DFT results

Within r²SCAN, interstitial niobium (Nbᵢ) diffusion in Al1 N2 Ti1 (I4₁/amd) (an ordered alloy) is found to have a Bader charge on Nb at the saddle point of 0.90 e, a Nb magnetic moment at the saddle point of 0 μ_B, a defect relaxation volume in the saddle-point configuration of 29.2 Å³, a shortest Nb-N interatomic distance at the saddle point of 1.96 Å and a shortest Nb-Al interatomic distance at the saddle point of 2.25 Å. Within HSE06, a Co_Al center in Al3 As4 In1 (P4̄3m) (an ordered alloy) (remark: this method missed its lab check on levels) is found to have a zero-phonon line energy E_ZPL for capture of an electron by the defect with charge 0 of 1.89 eV, a d_FC (electron capture, initial charge state 0) of 0.14 eV, an average phonon energy ⟨ħω⟩ for electron trapping at a defect of charge 0 of 27 meV, a lower bound on the HR factor for electron capture at charge 0 of 5.1, a classical nonradiative multiphonon (NMP) barrier for electron capture in charge state 0 of 5.53 eV and a free-to-bound emission peak (radiative electron capture, initial q = 0) of 1.75 eV. An O atom (bonded to 1 In and 2 Ga; 3.84 Å from the defect) at an O vacancy holding one H (charge +1; as H on metal; the missing O was bonded to 2 Ga; nearest metals Ga at 1.8 Å, Ga at 2.0 Å, Ga at 2.7 Å, In at 3.3 Å and In at 3.6 Å) in amorphous In-Ga oxide (In:Ga = 1:2) was studied in HSE06 on r²SCAN geometries (remark: such values missed their lab check; a learned potential made the glass), where its ¹⁷O NMR quadrupolar coupling parameter C_Q equals 5.38 MHz. Within r²SCAN-D4/SMD//B3LYP-D4, H₂PO₄⁻-induced splitting of the Ti–N bond in the oxidized titanium nitride surface model Ti(OH)₃-NHTi(OH)₃ under aqueous conditions (3 further explicit waters, etchant at 1 mol/L, an alternative to the lowest path found, a path on which the metal first binds the new group) (remark: this method missed its lab check; the metal has fewer neighbors than in many solids, so may react far more easily than its film; the metal may hold too few waters; ωB97M-V's barriers on metals are below measured ones; forms with a further bridge, which can be much lower, were left out) is found to have an overall free-energy barrier ΔG‡ (25 °C, largest climb from the reactants or any earlier minimum) of 42.2 kJ/mol. Within r²SCAN, an Au_Ge center in rutile GeO₂ (net spin 1 μB at charge 0 and 2 μB at charge -1) (remark: from an extrapolated curve; such barriers missed their lab check, and real ones can be far lower) is found to have a classical activation energy for hole capture at charge -1, from the CC diagram of 0.29 eV. ZnTe (F-43m) (in shear on (111) along [1-10], other stresses relaxed) was studied in PBEsol, where its τ_true(γ = 21%) equals 3.12 GPa, its τ_true(γ = 24.5%) equals 3.37 GPa, its τ_true(γ = 28%) equals 3.54 GPa, its τ_true(γ = 31.5%) equals 3.67 GPa, its τ_true(γ = 35%) equals 3.72 GPa and its τ_true(γ = 38.5%) equals 3.66 GPa. Within HSE06//r²SCAN+rVV10, a rearranged form of fluorinated hexagonal La₂O₃(0001), with F, after replacing 1.7 O per nm² by 2 F each (1.20 nm² cell) is found to have a ΔE_vac vs. the unmodified surface (referenced to the potential deep in the slab) of 0.34 eV. S at the Σ5 (310)[001] symmetric tilt boundary in body-centred cubic W (interstitial, 3.15 solute atoms per nm²) was studied in r²SCAN + Landauer transport (remark: this method missed its lab check on pure metals' clean boundaries; the solute changed the boundary's structure; the functionals differ widely on the added resistance; may not be converged), where its solute-induced increase in specific grain boundary resistance equals 0.16 fΩ m², its Sharvin-corrected specific resistance equals 1.29 fΩ m², its R̄ equals 52.9 % and its G/A (Landauer) equals 0.4100 ×10¹⁵ S/m². Within transition-state theory with Eckart tunneling on PBE0-D3(BJ)//ωB97X-D3(BJ), the gas-phase ligand exchange Ta(CH3)3Cl2 + SiH3N(CH3)2 → Ta(N(CH3)2)(CH3)2Cl2 + SiH3CH3 (remark: not checked against measurements) is found to have a log10 k at 100 °C (high-pressure limit, k in cm³ molecule⁻¹ s⁻¹) of -29.2, a log10 k at 200 °C (high-pressure limit, k in cm³ molecule⁻¹ s⁻¹) of -26.7, a log10 k at 300 °C (high-pressure limit, k in cm³ molecule⁻¹ s⁻¹) of -25.0 and a log10 k at 400 °C (high-pressure limit, k in cm³ molecule⁻¹ s⁻¹) of -23.8. Within HSE06 on r²SCAN+rVV10 geometries, tetragonal (P42/nmc) ZrO2 with Sc on 6.25% of the cation sites, compensating vacancies on 1.56% of the O sites and uncompensated vacancies on 3.12% of the O sites (stress-free, one quasi-random Zr30Sc2O61 cell) (remark: not checked against measurements) is found to have a theoretical band gap (counting any defect levels) of 1.92 eV. Within DD-PBE0, interstitial H in amorphous In-La oxide (In:La = 5:1) (mean over sites) (remark: a learned potential made the glass; not checked against measurements) is found to have a smallest single-jump barrier for the proton to move to another O, charge +1 of 0.65 eV and a lowest single-jump barrier, M–H → M′–H, charge -1 of 0.57 eV. Within ωB97X-D3(BJ), the transition state of the gas-phase ligand exchange Co(Me-amd)2 + BH3 → CoH(Me-amd) + BH2N(C(CH3)(NCH3))(CH3) (quartet path, step 2 of 2; Me-amd: N,N'-dimethylacetamidinate) is found to have a scissile Co–N bond distance of 2.10 Å, a Mayer bond order (MBO) of the Co–N bond cleaved during the reaction of 0.36, a scissile B–H bond distance of 3.40 Å, a Mayer bond order (MBO) of the B–H bond cleaved during the reaction of 0.00, a separation of the cobalt and hydrogen atoms between which the reaction forms a bond of 1.61 Å and a MBO(Co–H) for the bond formed during the reaction of 0.94.